We ran r2SCAN-D4//ωB97X-D3(BJ) on dissociative ionization of gaseous SnH2(SiH3) into SnH(SiH3) + H⁺ + 2 e⁻ by electron impact (remark: not checked against measurements) and found that its thermodynamic threshold (T = 0 K) is 15.86 eV.
We ran ωB97M-V//ωB97X-D3(BJ) on the gas-phase dissociative electron attachment e⁻ + SnCl3I → SnCl3 + I⁻ (remark: not checked against measurements) and found that its thermodynamic threshold (T = 0 K) is -0.59 eV.
We ran r2SCAN-D4//ωB97X-D3(BJ) on the gas-phase ion-pair formation e⁻ + MoCp(CO)(NO) → MoCp(CO)⁺ + NO⁻ + e⁻ (remark: not checked against measurements) and found that its thermodynamic threshold (T = 0 K) is 9.88 eV.
We ran B2GP-PLYP-D3(BJ)//ωB97X-D3(BJ) on the gas-phase ion-pair formation e⁻ + Ru(acac)(cod) → Ru(acac)⁻ + cod⁺ + e⁻ (acac: acetylacetonato, cod: 1,5-cyclooctadiene) (remark: not checked against measurements) and found that its thermodynamic threshold (T = 0 K) is 12.06 eV.
We ran PBE0-D3(BJ)//ωB97X-D3(BJ) on the gas-phase dissociative ionization e⁻ + AlMe2(vinyl) → AlMe(vinyl) + CH3⁺ + 2 e⁻ (remark: not checked against measurements) and found that its thermodynamic threshold (T = 0 K) is 13.40 eV.
When the gas-phase dissociative electron attachment e⁻ + Si(OMe)3(OtBu) → Si(OMe)2(OtBu)⁻ + OCH3 is calculated with r2SCAN-D4//ωB97X-D3(BJ) (remark: not checked against measurements), the thermodynamic threshold (T = 0 K) is 3.77 eV.
We ran ωB97M-V//ωB97X-D3(BJ) on the gas-phase dissociative ionization e⁻ + AcOtBu → (CH3)3COCO + CH3⁺ + 2 e⁻ (parent molecule: tert-butyl acetate) and found that its thermodynamic threshold (T = 0 K) is 13.71 eV.
When the gas-phase dissociative electron attachment e⁻ + SbPhCl2 → SbPhCl + Cl⁻ is calculated with r2SCAN-D4//ωB97X-D3(BJ) (remark: not checked against measurements), the thermodynamic threshold (T = 0 K) is -0.21 eV.
We ran B2GP-PLYP-D3(BJ)//ωB97X-D3(BJ) on the gas-phase dissociative ionization e⁻ + GeH3(NEtMe) → GeH2(NEtMe)⁺ + H + 2 e⁻ (remark: not checked against measurements) and found that its thermodynamic threshold (T = 0 K) is 9.57 eV.
We ran ωB97M-V//ωB97X-D3(BJ) on the gas-phase dissociative electron attachment e⁻ + AlMe(OtBu) → Al(OtBu) + CH3⁻ (remark: not checked against measurements) and found that its thermodynamic threshold (T = 0 K) is 1.18 eV.
We ran PBE0-D3(BJ)//ωB97X-D3(BJ) on the gas-phase DEA reaction SbHCl + e⁻ → SbCl⁻ + H (remark: not checked against measurements) and found that its thermodynamic threshold (T = 0 K) is 0.96 eV.
We ran r2SCAN-D4//ωB97X-D3(BJ) on the gas-phase dissociative ionization e⁻ + AlH2(NEtMe) → AlH2⁺ + NEtMe + 2 e⁻ (remark: not checked against measurements) and found that its thermodynamic threshold (T = 0 K) is 11.01 eV.